- Rh3ScC [#221]: r²SCAN solar absorptivity of the opaque material 46 %, VLT (10 nm film) 13 %, average interband contribution to Im(ε) in the 800–2500 nm range 30
- Sn4In2Ba3 [#12]: r²SCAN solar absorptivity of the opaque material 49 %, VLT (10 nm film) 19 %, hyperbolic window width 0.00 eV, average interband contribution to Im(ε) in the 800–2500 nm range 19
- SnAg2BaSb2 [#164]: r2SCAN+rVV10 solar absorptivity of the opaque material 43 %, VLT (10 nm film) 16 %, hyperbolic window width 0.00 eV, average interband contribution to Im(ε) in the 800–2500 nm range 26
- LiYbAs [Pnma]: r²SCAN solar absorptivity of the opaque material 70 %, VLT (10 nm film) 63 %, hyperbolic window width 0.00 eV, average interband contribution to Im(ε) in the 800–2500 nm range 8.6
- EuBN2 [#167]: r²SCAN solar absorptivity of the opaque material 76 %, VLT (10 nm film) 77 %, hyperbolic window width 0.00 eV, average interband contribution to Im(ε) in the 800–2500 nm range 10
- Sc2Rb2Sb2S [#139]: r2SCAN+rVV10 solar absorptivity of the opaque material 67 %, VLT (10 nm film) 43 %, hyperbolic window width 0.00 eV, average interband contribution to Im(ε) in the 800–2500 nm range 4.4
- Al2Ca3Ge4 [#12]: r²SCAN solar absorptivity of the opaque material 50 %, VLT (10 nm film) 20 %, hyperbolic window width 0.00 eV, average interband contribution to Im(ε) in the 800–2500 nm range 7.9
- Sr6CaSn3N2 [Cmmm]: r²SCAN solar absorptivity of the opaque material 62 %, VLT (10 nm film) 38 %, hyperbolic window width 0.05 eV, average interband contribution to Im(ε) in the 800–2500 nm range 7.9